Computed values

compound  system  theory  remark  result
subsurface P (interstitial) at stepped Ru(10-15)  1.0 P atoms/nm², most stable site 2.15 to 4.3 Å deep  rev-vdW-DF2  metastable, as a structure with a displaced host atom lies over 1 eV lower  vibrational frequency of P in the fixed host (lowest of three modes) 449 cm⁻¹; vibrational frequency of P in the fixed host (middle of three modes) 506 cm⁻¹; vibrational frequency of P in the fixed host (highest of three modes) 514 cm⁻¹
atomic P on the N-terminated ε-TaN(10-11) surface  1.2 P atoms/nm², most stable site  rev-vdW-DF2  -  vibrational frequency of P in the fixed host (lowest of three modes) 164 cm⁻¹; vibrational frequency of P in the fixed host (middle of three modes) 212 cm⁻¹; vibrational frequency of P in the fixed host (highest of three modes) 327 cm⁻¹
adatom of phosphorus on the (111)-oriented palladium surface  1.7 P atoms/nm², most stable site  rev-vdW-DF2  -  vibrational frequency of P in the fixed host (lowest of three modes) 247 cm⁻¹; vibrational frequency of P in the fixed host (middle of three modes) 250 cm⁻¹; vibrational frequency of P in the fixed host (highest of three modes) 348 cm⁻¹
saddle-point configuration for an inward P hop at the Si-terminated IrSi(011) surface  axes b < a < c, 1.3 P atoms/nm², between its most stable site on the surface and that up to 2.15 Å deep  rev-vdW-DF2  the saddle leads to a state with a displaced host atom  vibrational frequency of P in the fixed host (lower of two modes across the path) 305 cm⁻¹; vibrational frequency of P in the fixed host (higher of two modes across the path) 498 cm⁻¹